Task: estimate the r²SCAN result for ordered La₂GaSn₁.₅Ge₁.₅ in C2.
Answer: ΔHf -0.71 eV/atom

Q: What does LDA give for CdBeSe₂ in Cm (remark: doubtful: it includes the strain energy of another functional's geometry)?
A: The ΔHf is -0.63 eV/atom.

Task: estimate the vdW-DF2 result for YPt₂Sn in Fm3̄m.
Answer: ΔHf -0.90 eV/atom

Task: estimate the TM result for CdBeSSe in Cm (remark: doubtful: it includes the strain energy of another functional's geometry).
Answer: ΔHf -0.63 eV/atom

Q: What does r²SCAN give for NaAlS₂ in R3̄m?
A: The ΔHf is -1.39 eV/atom.

Q: What does LDA give for Ca₂AgSb in Fm3̄m?
A: The ΔHf is -0.74 eV/atom.

Task: estimate the BEEF-vdW result for In₃B₃AlAs₇ in R3m (remark: doubtful: it includes the strain energy of another functional's geometry).
Answer: ΔHf 0.19 eV/atom

Task: estimate the rev-vdW-DF2 result for SrPtSn2Si in I4mm.
Answer: ΔHf -0.51 eV/atom

Q: What does GGA-PBEsol give for TiIr in Cmmm?
A: The ΔHf is -0.86 eV/atom.

Q: What does LDA+SOC give for Sr₃Mg₂Cu₂As₄ in P3̄m1?
A: The ΔHf is -0.91 eV/atom.

Q: What does MS2 give for InNbO₃ in P4mm (remark: doubtful: it includes the strain energy of another functional's geometry)?
A: The ΔHf is -2.01 eV/atom.

Task: estimate the r²SCAN+SOC result for HfZr₂Al in I4/mmm.
Answer: ΔHf -0.27 eV/atom